Computed values

crystal & space group & case & functional & remark & result \\
\hline
one Re atom on suspended single-layer 1H-MoS$_2$ with a pair of neighbouring V_S in the upper face & - & - & RPBE on r2SCAN+rVV10 geometries & the same calculation in r2SCAN+rVV10 missed its lab check; a second code binds it more weakly; a lower state that displaces an atom of the sheet isn't counted & binding energy (at its deepest site, against the free atom, positive if bound) 4.15 eV \\
single Ta atom on free-standing monolayer 1H-MoS$_2$ with one S of the top layer substituted by O & - & - & r2SCAN+rVV10 & this method missed its lab check; a lower state that displaces an atom of the sheet isn't counted & binding energy (at its deepest site, against the free atom, positive if bound) 4.97 eV; energy relative to bulk Ta (at its deepest site) 3.33 eV; energy relative to an adatom on the pristine sheet (at its deepest site) -1.85 eV \\
one Bi atom on free-standing pristine monolayer 1T-SnS2 & - & - & RPBE on r2SCAN+rVV10 geometries & the same calculation in r2SCAN+rVV10 missed its lab check; may not be converged & binding energy (at its deepest site, against the free atom, positive if bound) 1.02 eV; energy relative to the free atom (at the transition state for passing through) 2.23 eV \\
Cr single atom on pristine 1H-phase TaS$_2$ monolayer, free-standing & - & - & rev-vdW-DF2 & the same calculation in r2SCAN+rVV10 missed its lab check & binding energy (at its deepest site, against the free atom, positive if bound) 3.63 eV; energy relative to the free atom (at the transition state for passing through) -0.64 eV; energy relative to bulk Cr (at its deepest site) 0.70 eV; energy relative to bulk Cr (at the transition state for passing through) 3.69 eV \\
Ir single atom on pristine 1H-phase NbS$_2$ monolayer, free-standing & - & - & rev-vdW-DF2 & the same calculation in r2SCAN+rVV10 missed its lab check & binding energy (at its deepest site, against the free atom, positive if bound) 6.87 eV; energy relative to the free atom (at the transition state for passing through) -3.95 eV; energy relative to bulk Ir (at its deepest site) 0.84 eV; energy relative to bulk Ir (at the transition state for passing through) 3.76 eV \\
Cu & Fm-3m & Rh-O pair (Rh on Cu's site and interstitial O), 108-site supercell, 2.06 Å apart, sharing 4 host neighbours, O beside 5 Cu & RPBE on rescaled r2SCAN geometries & not checked against measurements & binding energy (positive if they attract) -0.231 eV \\
isolated Mo atom on substrate-free 1H-MoS$_2$ single layer with two side-by-side through-thickness S divacancies & - & - & RPBE on r2SCAN+rVV10 geometries & the same calculation in r2SCAN+rVV10 missed its lab check & binding energy (at its deepest site, against the free atom, positive if bound) 4.43 eV; energy relative to an adatom on the pristine sheet (at its deepest site) -3.60 eV \\
one Ti atom adsorbed on suspended graphene with an SW(55-77) defect & - & - & r2SCAN+rVV10 & this method missed its lab check & binding energy (at its deepest site, against the free atom, positive if bound) 2.69 eV; energy relative to the free atom (at the transition state for passing through) 0.45 eV; energy relative to bulk Ti (at its deepest site) 2.18 eV; energy relative to bulk Ti (at the transition state for passing through) 5.32 eV; energy relative to an adatom on the pristine sheet (at its deepest site) -1.19 eV; energy relative to an adatom on the pristine sheet (at the transition state for passing through) 1.94 eV \\
one Au atom on free-standing monolayer 1H-MoTe2 with O in place of one Te of the upper face & - & - & HSE06+rVV10 on r2SCAN+rVV10 geometries & the same calculation in r2SCAN+rVV10 missed its lab check; a site away from the opening is lower & binding energy (at its deepest site, against the free atom, positive if bound) 1.23 eV; energy relative to an adatom on the pristine sheet (at its deepest site) 0.02 eV \\
single Mo adatom on a free-standing pristine 1T-PtSe$_2$ monolayer & - & - & RPBE on r2SCAN+rVV10 geometries & the same calculation in r2SCAN+rVV10 missed its lab check; may not be converged & binding energy (at its deepest site, against the free atom, positive if bound) 3.60 eV; energy relative to the free atom (at the transition state for passing through) -1.13 eV \\
single Ag atom on suspended pristine single-layer 1H-MoS$_2$, 4% biaxial tension applied & - & - & RPBE on r2SCAN+rVV10 geometries & the same calculation in r2SCAN+rVV10 missed its lab check & binding energy (at its deepest site, against the free atom, positive if bound) 0.09 eV; energy relative to the free atom (at the transition state for passing through) 3.80 eV \\
isolated Nb atom on suspended pristine single-layer h-BN & - & - & r2SCAN+rVV10 & this method missed its lab check & binding energy (at its deepest site, against the free atom, positive if bound) 0.93 eV; energy relative to the free atom (at the transition state for passing through) 4.04 eV; energy relative to bulk Nb (at its deepest site) 5.83 eV; energy relative to bulk Nb (at the transition state for passing through) 10.80 eV \\
isolated cobalt atom on a free-standing hexagonal BN monolayer with a single boron vacancy & - & - & RPBE on r2SCAN+rVV10 geometries & the same calculation in r2SCAN+rVV10 missed its lab check & binding energy (at its deepest site, against the free atom, positive if bound) 8.03 eV; energy relative to the free atom (at the transition state for passing through) -6.89 eV; energy relative to an adatom on the pristine sheet (at its deepest site) -8.03 eV; energy relative to an adatom on the pristine sheet (at the transition state for passing through) -6.88 eV \\
one Pt adatom on freestanding intact graphene with the in-plane lattice expanded by 4% biaxially & - & - & HSE06+rVV10 on r2SCAN+rVV10 geometries & the same calculation in r2SCAN+rVV10 missed its lab check & binding energy (at its deepest site, against the free atom, positive if bound) 1.93 eV; energy relative to the free atom (at the transition state for passing through) 4.64 eV \\
one V atom on free-standing monolayer 1T-SnS2 with two S vacancies, one in each face and as close as they can be & - & - & RPBE on r2SCAN+rVV10 geometries & the same calculation in r2SCAN+rVV10 missed its lab check; a lower state that displaces an atom of the sheet isn't counted & binding energy (at its deepest site, against the free atom, positive if bound) 5.00 eV; energy relative to an adatom on the pristine sheet (at its deepest site) -0.67 eV \\
one C atom on free-standing monolayer h-BN with a divacancy & - & - & rev-vdW-DF2 on r2SCAN+rVV10 geometries & barely checked against measurements & binding energy (at its deepest site, against the free atom, positive if bound) 9.20 eV \\
Na single atom on pristine 1H-phase MoTe$_2$ monolayer, free-standing & - & - & r2SCAN+rVV10 & this method missed its lab check & binding energy (at its deepest site, against the free atom, positive if bound) 1.11 eV; energy relative to the free atom (at the transition state for passing through) 2.39 eV; energy relative to bulk Na (at its deepest site) 0.02 eV; energy relative to bulk Na (at the transition state for passing through) 3.52 eV \\
Al & Fm-3m & F-N pair (F off-centre on a vacant Al site and interstitial N), 108-site supercell, 2.72 Å apart, sharing no host neighbours, F beside 3 Al, N beside 3 Al & r2SCAN meta-GGA & not checked against measurements; may include binding to the vacancy beside F; the interaction reaches far, so further shells and periodic images may matter & binding energy (positive if they attract) -0.563 eV \\
single V atom on free-standing ML 1H-WSe$_2$ with one empty Se column & - & - & HSE06+rVV10 on r2SCAN+rVV10 geometries & the same calculation in r2SCAN+rVV10 missed its lab check & binding energy (at its deepest site, against the free atom, positive if bound) 3.22 eV; energy relative to the free atom (at the transition state for passing through) -0.94 eV; energy relative to an adatom on the pristine sheet (at its deepest site) -2.01 eV; energy relative to an adatom on the pristine sheet (at the transition state for passing through) 0.27 eV \\
one Li atom on free-standing monolayer 1H-WSe2 with one W vacancy & - & - & rev-vdW-DF2 on r2SCAN+rVV10 geometries & the same calculation in r2SCAN+rVV10 missed its lab check & binding energy (at its deepest site, against the free atom, positive if bound) 3.78 eV; energy relative to the free atom (at the transition state for passing through) -2.83 eV; energy relative to an adatom on the pristine sheet (at its deepest site) -2.75 eV; energy relative to an adatom on the pristine sheet (at the transition state for passing through) -1.81 eV \\
one Pt atom on free-standing pristine monolayer GaS & - & - & RPBE on r2SCAN+rVV10 geometries & the same calculation in r2SCAN+rVV10 missed its lab check & binding energy (at its deepest site, against the free atom, positive if bound) 4.21 eV; energy relative to the free atom (at the transition state for passing through) -1.60 eV \\
isolated Y atom on defective free-standing ML 1H-TaS$_2$ (one V_S, upper S sublayer) & - & - & r2SCAN+rVV10 on rev-vdW-DF2 geometries & this method missed its lab check; noisy, as this method makes the sheet falsely magnetic & binding energy (at its deepest site, against the free atom, positive if bound) 5.97 eV; energy relative to the free atom (at the transition state for passing through) -2.56 eV; energy relative to an adatom on the pristine sheet (at its deepest site) 0.55 eV; energy relative to an adatom on the pristine sheet (at the transition state for passing through) 3.96 eV \\
CuAl2 & I4/mcm & Ti-Ti pair (Ti on Al's site), θ phase structure, 96-site supercell, 5.04 Å apart, on lattice sites 4.74 Å apart, sharing 1 host neighbour & PBEsol on rescaled r2SCAN geometries & not checked against measurements; may not be converged with the k-mesh & binding energy (positive if they attract) 0.005 eV \\
one Na atom on free-standing monolayer h-BN with a six-atom hole (one ring) & - & - & rev-vdW-DF2 on r2SCAN+rVV10 geometries & the same calculation in r2SCAN+rVV10 missed its lab check & binding energy (at its deepest site, against the free atom, positive if bound) 2.99 eV; energy relative to an adatom on the pristine sheet (at its deepest site) -2.83 eV \\